DFT results

* Zn4RuSc2(100) [P4/nmm], film thickness 16.7 Å: DFT-HSE06 density of states within about 0.2 eV of the Fermi level 0.159 states/eV per atom
* ordered Ta2.5Nb0.5Rh [P-4m2], neutral tantalum vacancy defect (site 1 of 2), vs. pure elements, 32 atoms/cell: r²SCAN+SOC (remark: doubtful: it includes the strain energy of another functional's geometry) formation energy 3.42 eV
* Ga2CuBa(001) [Cmcm], film thickness 14.2 Å: WC (remark: doubtful: it includes the strain energy of another functional's geometry) surface energy 1.01 J/m²
* CuY2O4 [Cmce], yttrium-site zirconium, on 1 of 8 sublattice sites: vdW-DF3-opt1 density of states within about 0.4 eV of the Fermi level 0.128 states/eV per atom
* CoNbHfSi2 [C2/m]: MACE-MPA-0 (machine-learned potential) lowest optical phonon at the zone centre (negative if imaginary) 92.22 cm⁻¹
* InAg4Sc5 [P4/mmm]: DFT-r2SCAN lattice constant a 3.431 Å, lattice constant c 17.37 Å
* TiHf4CN4 [I4/m], neutral titanium on the hafnium site, vs. pure elements, 30 atoms/cell: DFT-PBEsol formation energy 0.13 eV
* ordered NbMoS3.5Se0.5 [Pm]: r²SCAN+D3(BJ) density of states within about 0.4 eV of the Fermi level 0.488 states/eV per atom
* GaCoFe(100) [I4mm], film thickness 5.7 Å: HSE12s (remark: doubtful) work function 4.09 eV
* SnMo2V3 [Cmmm]: MACE-MPA-0 (machine-learned potential) transverse speed of sound in a polycrystal 2.784 km/s, elastic Debye temperature 375.3 K
* Zr3S3Se2Te [P3m1]: DFT (LDA) density of states within about 0.4 eV of the Fermi level 0.236 states/eV per atom
* CsHS2O7 [P-1], oxygen-site phosphorus (site 7 of 7), on 1 of 28 sublattice sites: vdW-DF2 (remark: doubtful: it includes the strain energy of another functional's geometry) substitution energy 3.07 eV